Computed values

Crystal, Symmetry, Case, Theory, Remark, Result
amorphous InGaZnO4 of low density (4.75 g/cm³), -, "O atom (bonded to 1 In, 1 Ga and 1 Zn; 3.78 Å from the defect) at an O vacancy (charge +2; the missing O was bonded to 3 In; nearest metals In at 2.2 Å, In at 2.3 Å, In at 2.6 Å, Ga at 3.3 Å and Zn at 3.7 Å)", DFT-r2SCAN, such values missed their lab check; a learned potential made the glass; includes a lasting rearrangement of the glass, quadrupole coupling C_Q of ¹⁷O 3.84 MHz; field-gradient asymmetry η 0.39
fragmentation of adsorbed Al(C₂H₅)Br into AlBr and C₂H₅ adspecies on Al-terminated Al₃Ta(110), -, -, r2SCAN+rVV10//rev-vdW-DF2, this method puts whole depositions too far uphill; the surface itself rearranges, reaction energy (each species adsorbed separately) 0.79 eV
InP, F4̄3m, "(111) ISF, n = 10×10²⁰ cm⁻³", PBEsol on r2SCAN geometries, not checked against measurements, fault energy 21.7 mJ/m²
As_2O≡Ga• centre near the interface of Al₂O₃ on Ga-terminated GaAs(001), -, "GaAs side of interface 2 with Al₂O₃ (lower GaAs(001) face, cation-terminated), distance 0.5 Å", DFT-HSE06, one site in one model, "net spin moment (charge state -1) 0.00 μB; length of the Ga atom's shortest bond, to O (charge state -1) 2.077 Å; intrinsic atomic orbital (IAO) charge of the Ga atom (charge state -1) 0.08 e"
"one niobium atom on an unsupported, defect-free monolayer of 1H-MoTe₂", -, -, HSE06+rVV10 on r2SCAN+rVV10 geometries, the same calculation in r2SCAN+rVV10 missed its lab check; the top is a crossing of two electronic states, energy relative to the free atom (at the transition state for passing through) -1.59 eV
second transition state in the aqueous cleavage of the Si-O bond of Si(C3H7)(OH)2-OSiH3 (a cluster model of a low-k film or a silane's monolayer) by water (helped by H3PO4), -, "3 further explicit waters, etchant at 1 mol/L, associative path; at this point: Si-O breaks and 2 H transfers", ωB97M-V/SMD//B3LYP-D4, -, Si-O Wiberg bond order (bond to the leaving group) 0.40; intrinsic atomic orbital charge on the central Si 1.76 e; intrinsic atomic orbital charge on the leaving O -0.89 e
decomposition of adsorbed CHCHCO to adsorbed C₂H₂ and adsorbed CO on the Rh(211) surface, -, -, r2SCAN+rVV10//rev-vdW-DF2, the same calculation in rev-vdW-DF2 missed its lab check; the slab's lower magnetic state isn't used, activation barrier from the adsorbed reactant 0.43 eV
Mo, Im3̄m, "step edge parallel to [1̄11] between (211) terraces, non-reconstructed, one atomic layer in height", r2SCAN+rVV10 on rescaled PBEsol geometries, not checked against measurements; not resolved from the numerical error, step-step repulsion coefficient A (in an energy per length of A/w² for terraces of width w) -321 meV Å
reaction cymene* → cyclo[C(CH(CH3)2)CHCHC(CH2)CHCH]* + H* on Ru(0001), -, cymene: p-cymene, RPBE//rev-vdW-DF2, not checked against measurements, reaction energy (each species adsorbed separately) -0.50 eV
β-Si₃N₄(0001) surface with 6.0 NH₂/nm² and 6.0 NH/nm², -, "reaction N-MoCl4* + N2H4 → N-MoCl3(NHNH2)* + HCl (co-reactant's ligand exchange; following N-H* + MoCl5 → N-MoCl4* + HCl; the grafted Mo is bonded to one N of the surface; one surface proton has also moved), A = 1.50 nm² per surface cell", transition-state theory on ωB97M-V//r2SCAN+rVV10, r2SCAN+rVV10 missed its lab check on barriers; a lower path may exist; the products lie above the transition state; the saddle may be that of another motion, "log10 of the rate of crossing the barrier in s⁻¹ (from the gas at 1 Torr, per free site, 200 °C) 0.1; log10 of the rate of crossing the barrier in s⁻¹ (from the gas at 1 Torr, per free site, 300 °C) 0.4; log10 of the rate of crossing the barrier in s⁻¹ (from the gas at 1 Torr, per free site, 400 °C) 0.7; log10 of the rate constant of crossing the barrier in s⁻¹ (from the adsorbed state, 100 °C) -1.2; log10 of the rate constant of crossing the barrier in s⁻¹ (from the adsorbed state, 200 °C) 1.9; log10 of the rate constant of crossing the barrier in s⁻¹ (from the adsorbed state, 300 °C) 3.9"
clean TiN(100) surface, -, "ordered monolayer of the amine C12H27N (R-NH2 → RNH2*, R = dodecyl), 4.48 molecules/nm², 2 per cell", rev-vdW-DF2, this kind of calculation missed its lab check; such changes were mostly too negative, change in work function on coating -1.63 eV
solid In(hfac)3, -, "molecular crystal, space group P21/c, 4 formula units per primitive cell, hypothetical packing copied from the Cr analogue", rev-vdW-DF2, this method missed its lab check on differences between like compounds; this functional's sublimation energies depend on the pseudopotentials, static sublimation energy (no vibrations) 122.0 kJ/mol; sublimation enthalpy at 298 K (estimated as the static energy minus 2RT) 117.0 kJ/mol; energy to separate the crystal into unrelaxed molecules 128.5 kJ/mol; energy change of a free molecule on relaxing from its shape in the crystal -6.5 kJ/mol
"polar orthorhombic (Pca21) Hf0.5Zr0.5O2 with Y on 12.5% of the cation sites, Ce on 6.25% of the cation sites and compensating vacancies on 3.12% of the O sites", -, "stress-free, one quasi-random Hf13Zr13Y4Ce2O62 cell", DFT-PBEsol, not checked against measurements; the polar phase is strongly distorted; a more distorted form of the stress-free polar phase is lower, Hill bulk modulus 205 GPa; Hill shear modulus 84 GPa
a shorted capacitor of wurtzite AlN (0001) between Mo(111) electrodes, -, "8 cation planes thick, bcc Mo strained to fit the film, abrupt single-domain model", TASK on r2SCAN+rVV10 geometries, the same calculation in HSE06 missed its lab check; an electrode reconstructed, electron barrier (interface that the polarization points away from) 3.63 eV; electron barrier (interface that the polarization points toward) 3.62 eV; hole barrier (interface that the polarization points away from) 2.38 eV; hole barrier (interface that the polarization points toward) 2.39 eV
clean CoSi₂(111) with the surface stacking sequence Si/Co/Si, -, "surface Si atom (bonded to 3 Co and 2 Si, and to Cl and Ti of the adsorbate; 0.1 Å below the adsorbate-free surface's top heavy atom) beside reacted TiCl4 (split into Cl3Ti (on Co and Si) and Cl (on Co and Si)), surface coverage 0.91 nm⁻²", PBEsol ΔSCF on r2SCAN+rVV10 geometries, "its lab check passed, but had no case like this; other products may be lower", "core-level Si 2p3/2 binding energy (from the Fermi level, calibrated to one measured line) 99.72 eV; core-level Si 2p3/2 binding-energy shift (relative to the substrate's own line) 0.14 eV"
"one Mo atom on free-standing monolayer 1H-MoS2 with one S vacancy in the upper face, at 2% biaxial tension", -, -, RPBE on r2SCAN+rVV10 geometries, the same calculation in r2SCAN+rVV10 missed its lab check, "binding energy (at its deepest site, against the free atom, positive if bound) 3.30 eV; energy relative to an adatom on the pristine sheet (at its deepest site) -2.28 eV"